| Compound | Space group | Theory | Average nearest-neighbor distance at the 6-coordinate In site [Å] |
|---|---|---|---|
| In6AsPS4 | C2/m | r2SCAN | 2.802 |